Calculated properties

When the (101) surface of Y3Ag2In (space group P4/mmm) (3.4 Å film) is calculated with DFT-LDA, the work function Φ is 3.97 eV.

When a thin (001)-oriented layer of EuVO$_{4}$ (about 11 Å thick, with Se for the outermost O) is calculated with r²SCAN (remark: doubtful: the cell isn't fully relaxed), the work function Φ is 4.94 eV.

We ran DFT-LDA on the (110) surface of WAu (space group #221) (18.1 Å film) and found that its work function Φ is 5.39 eV.

We ran r2SCAN+rVV10 on the (100) surface of TiCo (space group #62) (10.4 Å film) and found that its work function Φ is 3.46 eV.

When the (11-20) surface of HfTiV2N4 (space group R3m) (7.5 Å film) is calculated with GGA-PBEsol, the work function Φ is 3.51 eV.

We ran r²SCAN on the (100) surface of MgMnP (space group #129) (3.7 Å film) and found that its work function Φ is 4.00 eV.

When the (100) surface of HfZr4C4 (space group I4/m) (11.1 Å film) is calculated with r²SCAN, the work function Φ is 3.14 eV.

We ran r²SCAN on the (100) surface of Ru$_{3}$Al$_{2}$B$_{2}$ (space group #65) (6.0 Å film) and found that its work function Φ is 4.10 eV.

When the (010) surface of CaNi$_{2}$P$_{4}$ (space group #70) (9.2 Å film) is calculated with HSE, the work function Φ is 4.05 eV.

We ran GGA-PBEsol on the (001) surface of ScPtAl (space group Pnma) (15.0 Å film) and found that its work function Φ is 3.62 eV.

When a thin (100)-oriented layer of CaCo$_{2}$P$_{2}$ (about 8 Å thick (on the ordered crystal's own axes)) is calculated with HSE, the work function Φ is 3.93 eV.

We ran GGA-PBEsol on the (100) surface of LaPd$_{5}$Ag$_{2}$ (space group #139) (8.3 Å film) and found that its work function Φ is 4.21 eV.

When the (100) surface of YFeSi (space group P4/nmm) (12.0 Å film) is calculated with GGA-PBEsol, the work function Φ is 3.59 eV.

We ran rev-vdW-DF2 on the (110) surface of Pt$_{5}$Al (space group #123) (9.8 Å film) and found that its work function Φ is 5.60 eV.

We ran r2SCAN+D3(BJ) on the (100) surface of K$_{2}$PdS$_{2}$ (space group #71) (5.4 Å film) (remark: doubtful) and found that its work function Φ is 2.71 eV.

When the (100) surface of La$_{5}$GaSe$_{4}$ (space group #87) (9.6 Å film) is calculated with HISS, the work function Φ is 2.50 eV.

When the (110) surface of TiW$_{3}$ (space group #225) (6.7 Å film) is calculated with mBEEF, the work function Φ is 4.81 eV.

We ran GGA-PBEsol on a thin (100)-oriented layer of MgScHf (about 8 Å thick) and found that its work function Φ is 3.33 eV.

We ran r2SCAN+rVV10 on the (10$\bar{1}$0) surface of Hf$_{3}$Ir$_{2}$RhAl$_{3}$ (space group #189) (12.4 Å film) and found that its work function Φ is 4.30 eV.

When the (11$\bar{2}$0) surface of MnFe$_{2}$Ni (space group #166) (3.6 Å film) is calculated with HSE (remark: doubtful), the work function Φ is 3.67 eV.

When the (101) surface of BaNiAuP (space group P4/nmm) (11.0 Å film) is calculated with r2SCAN+SOC, the work function Φ is 2.93 eV.

When a thin (100)-oriented layer of SrPd$_{2}$Si$_{2}$ (about 8 Å thick, with Zn for the outermost Pd) is calculated with TM, the work function Φ is 3.79 eV.

When neutral $\mathrm{V_{F}}$ in a sheet of Ti$_{2}$CF$_{2}$ (45-atom cell) is calculated with GGA-PBEsol (remark: doubtful), the work function Φ is 4.48 eV.

When the (110) surface of TiRu$_{5}$Al$_{4}$ (space group #123) (8.5 Å film) is calculated with r²SCAN, the work function Φ is 4.70 eV.